First-principles data

We ran transition-state theory on r2SCAN+rVV10 (no better than guessing on published processes) on the initial uptake of RuO4 after the inhibitor hexafluoroacetylacetone (enol) (100 Pa; a layer with a one-molecule gap in each cell wherever it stays) on bare Cu(111) versus methylated amorphous SiO2 (a model of SiOCH), with 2.8 Si-CH3 and 1.4 OH per nm² (precursor at 10 Pa) (remark: this method missed its lab check on sticking probabilities; first steps on ideal surfaces, not a film's selectivity; one patch of a glass that a learned potential made; the slab may have a lower form; this approach missed its lab check on selectivity; uptake on Cu(111) may be too high; uptake on SiOCH may be too low) and found that its log10(R_Cu(111)/R_SiOCH) for uptake at 150 °C is 13.2, its log10(R_Cu(111)/R_SiOCH) for uptake at 250 °C is 11.5 and its log10(R_Cu(111)/R_SiOCH) for uptake at 350 °C is 10.2.